ScMg2Pt2 (space group Pmmn) / r²SCAN / Sc 3d partial density of states at the Fermi level per eV per Sc atom 0.65 / Pt 5d partial density of states at the Fermi level per eV per Pt atom 0.16
ScKRb2F6 (space group I4/m) / r²SCAN / theoretical density 3.38 g/cm3
qatranaite (CaZn2(OH)6·2H2O) / r2SCAN shifted to the HSE06 gap / direct-transition absorption onset at α = 1 × 10⁴ cm⁻¹ 5.50 eV / calculated onset–gap separation (E_onset − E_gap) 0.04 eV / direct-transition absorption onset at α = 10 × 10⁴ cm⁻¹ 6.55 eV / direct absorption coefficient at 589 nm 0.00 per μm / photovoltaic efficiency limit of a 0.5 μm film from direct optical transitions 0.0 %
Co16Zr6Si7 (space group Fm-3m) / r²SCAN / volume dependence of the magnetic moment, ∂ln m/∂ln V 2.50 / B 193 GPa
Cs5IrO6 (space group C2/m) / r²SCAN / magnetic moment 0.17 Bohr magnetons per atom
Au2PtNi (space group R3m) / r²SCAN / formation energy per atom 0.01 eV atom⁻¹
AlMgCa2 (space group P4/mmm) / r²SCAN / R(450 nm) 62 % / R(550 nm) 60 % / R(633 nm) 51 % / R(650 nm) 51 %
RuZr4Hf (space group C2/m) / r²SCAN / R(450 nm) 56 % / R(550 nm) 55 % / R(633 nm) 58 % / R(650 nm) 58 %